Compound  Space group  Case  Theory  Remark  Total magnetic moment per atom [μB/atom]
CuSn$_2$CdO$_4$  #44  -  PBE  doubtful  0.09
AlCoNiTi  #99  -  PBE  -  0.21
LiV2O4  Fd-3m  -4.5% uniaxial strain along [001], other dimensions held  LDA  -  0.28
NiMgKO$_6$I  #149  -  HSEsol  -  0.20
NiRbCs$_2$F$_5$  #127  -  PBE+U  -  0.22
wolframite WNiO$_4$  -  collinear AFM, moments changing sign from one (100) plane to the next  SCAN  -  0.00
Co$_3$O$_4$  #227  -  LDA  not the ground state  0.42
VSe  Cmcm  at 8 GPa  PBE  -  0.00
RuCo7  Amm2  -1% uniaxial strain along [010]  PBE  -  1.37
InCo$_{22}$C$_6$  #216  -  PBE  -  0.81
CuH$_4$CoO$_4$  #2  -  rVV10  -  0.40
MnNiB2P2  Pm  -  PBEsol  -  0.31